With r²SCAN on r²SCAN+rVV10 geometries, we obtain for a surface Si atom (bonded to 3 Si, and to S of the adsorbate; 0.5 Å below the adsorbate-free surface's top heavy atom) beside intact adsorbed MeSH on clean Si(100)-p(2×2) with buckled dimers (coverage 0.85 per nm²) (remark: at best metastable, as a reacted form is lower) a ground-state QTAIM charge of Si of 0.06 e and a net Bader charge of the core-ionized silicon atom, core-hole charge included of -0.78 e.
Calculations on a surface Si atom (bonded to 4 O, and to O of the adsorbate; 1.4 Å below the adsorbate-free surface's top heavy atom) beside intact adsorbed RuO4 on dried amorphous SiO2 surface with strained, exposed Si and a free OH density of 1.4 nm⁻² (coverage 0.69 per nm²) with r²SCAN on r²SCAN+rVV10 geometries (remark: one small patch, and a learned potential made the glass; the surface is metastable, as it has a lower form) yield a ground-state QTAIM charge of Si of 3.22 e and a net Bader charge of the core-ionized silicon atom, core-hole charge included of 3.35 e.